DFT results

Compound, Symmetry, Theory, Incompressibility [GPa]
ScCu4Al intermetallic, F-43m, SevenNet-0 (machine-learned potential), 111
HfSnSe3Te, P3m1, rVV10, 33
magnesium zinc oxide MgZn4O5, I-4m2, HSE06, 141
lithium silver gallium oxide LiAg2Ga3O6, C2/m, SevenNet-l3i5 (machine-learned potential), 126
Nb2TiAu2, I4/mmm, PBEsol, 181
In5AlP4As2, P3m1, GFN1-xTB (tight binding), 64
lanthanum zirconium oxide La3ZrO, Pm-3m, SevenNet-l3i5 (machine-learned potential), 62
Pb2GeSn, P3m1, PET-OMAD-S (machine-learned potential), 36